Calculated properties

tetragonal SrNi2AlSi (space group P4/nmm) | r2SCAN | shear modulus 31 GPa | Young's modulus 73 GPa
monoclinic CaAgMo2O8 (space group C2) | r²SCAN+U | theoretical least direct gap 0.52 eV
tetragonal Mg3Ni3Al2 (space group P4/mmm) | r2SCAN | shear modulus 49 GPa | Young's modulus 123 GPa
orthorhombic CdSe2 (space group Pnnm) | r²SCAN+rVV10 | energy of formation -0.43 eV per atom
tetragonal MgCd3Te4 (space group I-42m) | r²SCAN+rVV10 | bulk modulus 42 GPa
tetragonal GeS (germanium monosulfide) (space group I41/acd) | r²SCAN+rVV10 | net moment 0.00 μB per atom
Sc35GeN32 (space group P4mm) | r2SCAN | volume 12.0 Å³ per atom
monoclinic KMg2InO4(0 0 1) surface (space group P2/m) | r²SCAN+rVV10 (remark: about 3.5 eV more on a face of like energy) | semilocal ionisation energy 1.12 eV | semilocal electron affinity -2.17 eV
orthorhombic BaZr6Sn (space group Cmcm) | r2SCAN | bulk modulus 47 GPa
VWMn2Si8 (space group Pmmm) | r2SCAN | density 6.44 g/cm³ | energy above competing phases 68 meV/atom | cohesive energy 4.95 eV/atom | states at Fermi level 0.13 per eV per atom
triclinic Ag2CuPO4 (space group P1) | r2SCAN | volume 12.7 Å³ per atom
rhombohedral Sn2SeS (space group R3m) | r²SCAN+rVV10 | volume 27.4 Å³ per atom
cubic K3IrSn12 (space group Fm-3) | r²SCAN+rVV10 | density 5.22 g/cm³ | energy above competing phases 136 meV/atom | cohesive energy 3.33 eV/atom | states at Fermi level 0.08 per eV per atom
Th3P4-type hafnium(IV) nitride | r2SCAN | energy of formation -1.82 eV per atom
rhombohedral InAl(BO3)2 (space group R-3) | HSE06 | theoretical least direct gap 6.06 eV | theoretical band gap with spin-orbit coupling 6.00 eV
TiB2O5 (space group Pbcn) | r2SCAN | bulk modulus 129 GPa
monoclinic Mg6ScHf5N12 (space group P2/m) | LDA | volume 10.8 Å³ per atom
tetragonal KMoO(PO4)Cl(0 0 1) surface (space group P4/nmm) | r²SCAN+U | adsorption energy of H2O on a metal or metalloid ion -0.70 eV | adsorption energy of NH3 on a metal or metalloid ion -0.59 eV | adsorption energy of H2O on a metal or metalloid ion less that of NH3 -0.11 eV
triclinic Al31Bi2Sb15As16 (space group P1) | HSEsol | theoretical band gap 0.83 eV
tetragonal NaTa10Nb4W7Bi2 (space group P4/mmm) | r2SCAN | bulk modulus 143 GPa
orthorhombic Ni7AlP(1 1 5) surface (space group Pmmm), nonmagnetic calculation | LDA | work function 5.30 eV
orthorhombic NbMoGe2Sb2 (space group Pmma) | r2SCAN | net moment 0.00 μB per atom
trigonal SrBiSbO6 (space group P312) | HSE06 | theoretical band gap 3.47 eV
trigonal BaPbBi4PdTiSi12O36 (space group P312) | r2SCAN | net moment 0.00 μB per atom
tetragonal Ca2Mg9Rh4(1 0 0) surface (space group I4/mmm) | r2SCAN | surface energy 1.01 J/m²
tetragonal CsLaRh4As4(0 0 1) surface (space group P4/mmm) | r2SCAN | surface energy 0.32 J/m²
monoclinic AuTh2Nb3O12 (space group C2/c) | r2SCAN | energy of formation -3.00 eV per atom
NaAlSe2 (space group I-42d) | HSE06 | theoretical least direct gap 3.68 eV | theoretical band gap with spin-orbit coupling 3.62 eV
hexagonal LaNiIn (space group P-62m) | r2SCAN | net moment 0.00 μB per atom
monoclinic GaSi3C3N(0 0 1) surface (space group Pm) | r2SCAN (remark: may be polar) | surface energy 2.46 J/m²
cubic RaNbO3(2 1 1) surface (space group Pm-3m) | r2SCAN | surface energy 1.32 J/m²
CsRbHf4Zr4N10 (space group P2/m) | r2SCAN | net moment 0.00 μB per atom